PBEsol gives neutral antisite Hg on the S sublattice (Hg_S) (next to 4 Zn) in mercury zinc sulfide (HgZn4S5) [I-4, no. 82] (30-atom host supercell, chemical potentials taken from the elemental phases) an E_f of 4.47 eV.
r2SCAN+SOC gives the (100) surface of HfTi2Ga2 [P4/mbm] (7.2 Å film) a vacuum work function of 4.02 eV.
MS-PBEl predicts that the (11-20) intermetallic BaAgZn2 surface [R-3m, no. 166] (t_film = 9.0 Å) has a density of states within about 0.2 eV of the Fermi energy of 0.632 states/eV per atom.
LDA gives neutral antisite Ga on the Mg sublattice (Ga_Mg) in intermetallic Mg3Y3PdGa2 [P31m, no. 157] (27-atom host supercell, chemical potentials taken from the elemental phases) (remark: doubtful: it includes the strain energy of another functional's geometry) an E_f of -0.52 eV.
HSE06 gives the (110) surface of LiSb3O4Cl2 [Amm2] (3.7 Å film) an average nearest-neighbor distance of 2.098 angstrom, a distance between the top and bottom atomic planes of the slab of 2.732 angstrom and a closest atom–atom distance of 1.924 angstrom.
PBEsol predicts that a (110) film of Ta8Zn (about 14 Å thick, with Nb for the outermost Ta) has an average nearest-neighbor distance of 2.759 angstrom, a geometric thickness (center to center of the outermost atoms) of 11.13 angstrom and a separation between a replacement atom and the closest atom in the rest of the thin film of 2.742 angstrom.
PBEsol gives substitutional Ge on the Ga site (Ge_Ga) in vanadium gallium carbide (V2GaC) [P63/mmc, no. 194] (1 out of 8) a substitution energy of -0.02 eV.
HSEsol gives the (110) intermetallic Sc4RhGa3 surface [P4/mmm, no. 123] (t_film = 4.7 Å) a density of states within about 0.2 eV of the Fermi energy of 0.750 states/eV per atom.
PBEsol predicts that Ta4Os3Ru [C2] has an E_form of -0.16 eV atom⁻¹.
PBEsol gives intermetallic YbAgIn2 [Cmcm, no. 63] a Debye temperature ΘD from the average sound velocity of 216.7 K.
r²SCAN gives a neutral native Y interstitial (Y_i) in Y8CP3S4 [R-3m, no. 166] (32-atom host supercell, chemical potentials taken from the elemental phases) an E_f of 5.38 eV.
TM predicts that Sb substituting for Sn in TlHSnF6 [P1] (1 in 4) has a total magnetic moment per cell of 1 μ_B and a maximum site-projected spin moment of 0.307 μ_B.
HSE06 gives a thin film exposing the (010) face of cobalt nickel arsenide (Co2Ni3As2) (~11 Å thick, indexed on the ordered crystal's axes, outermost Co replaced by Mn) a calculated band gap of 0.00 eV.
r2SCAN+rVV10 gives substitutional In on the Sn site (In_Sn) in calcium manganese tin oxide (CaMn2SnO6) [R3, no. 146] (1 out of 4) a total magnetic moment per cell of 31 μ_B and a maximum site-projected spin moment of 3.768 μ_B.
PET-OMat-S (machine-learned potential) predicts that substitutional Pt on the Rh site (Pt_Rh) in intermetallic NbRh [P4/mmm, no. 123] (1 out of 16) has a substitution energy of -0.58 eV.
HSE06 gives intermetallic Hf6Nb12Al11Hg [Amm2, no. 38] a density of states within about 0.4 eV of the Fermi energy of 0.529 states/eV per atom.